{"formula": "NbNiGe", "sg": "I4/mmm", "xc": "optB86b-vdW", "DOS within ~0.2 eV of EF [states/eV per atom]": 0.709}
{"formula": "tetragonal BaLa3", "sg": "P4/mmm", "xc": "r2SCAN+SOC", "DOS within ~0.2 eV of EF [states/eV per atom]": 1.547, "average vF [10⁵ m/s]": 2.863}
{"formula": "(100)-oriented tetragonal TaIr2Cu surface", "sg": "I4/mmm", "case": "7.9-Å-thick slab", "xc": "r2SCAN+SOC", "remark": "doubtful", "DOS within ~0.2 eV of EF [states/eV per atom]": 0.638}
{"formula": "TiRu3Al2", "case": "(010) slab, roughly 13 Å in thickness, a {110} face of the cubic parent, outermost aluminum substituted with gallium", "xc": "LDA", "DOS within ~0.2 eV of EF [states/eV per atom]": 0.794}
{"formula": "(101)-oriented tetragonal Ti4RuPd surface", "sg": "P4/mmm", "case": "8.7-Å-thick slab", "xc": "r2SCAN", "DOS within ~0.2 eV of EF [states/eV per atom]": 0.889}
{"formula": "NbAu4", "case": "(0001) slab, roughly 12 Å in thickness, a {111} face of the cubic parent, outermost gold substituted with mercury", "xc": "PBEsol+SOC", "DOS within ~0.2 eV of EF [states/eV per atom]": 0.611}
{"formula": "orthorhombic SnGe3", "sg": "Imm2", "xc": "HSE06", "DOS within ~0.2 eV of EF [states/eV per atom]": 0.015}
{"formula": "Sr2PdCuAs2", "sg": "P-6m2", "case": "(11-20) surface, 4.2 Å film", "xc": "r2SCAN+rVV10", "remark": "doubtful", "DOS within ~0.2 eV of EF [states/eV per atom]": 0.737}
{"formula": "hexagonal ScAuSn", "sg": "P63mc", "xc": "HSE06", "DOS within ~0.2 eV of EF [states/eV per atom]": 0.155}
{"formula": "(110)-oriented tetragonal Sc2NbZn surface", "sg": "P4/mmm", "case": "6.5-Å-thick slab", "xc": "PBEsol", "DOS within ~0.2 eV of EF [states/eV per atom]": 1.162}
{"formula": "(11-20)-oriented rhombohedral Po surface", "case": "11.9-Å-thick slab", "xc": "SG4", "remark": "doubtful", "DOS within ~0.2 eV of EF [states/eV per atom]": 0.473}
{"formula": "(10-11)-oriented rhombohedral Ag4Cu surface", "sg": "R-3m", "case": "9.8-Å-thick slab", "xc": "HSE06", "DOS within ~0.2 eV of EF [states/eV per atom]": 0.264}